compound & symmetry & method & largest atomic moment [μB] & magnetisation [T] & lead of parallel spins over the best other order [meV per magnetic atom] \\
\hline
Ca$_{2}$FeOsO$_{6}$ & Cmc2$_{1}$ & r²SCAN+U & 3.85 & 0.00 & -222.4 \\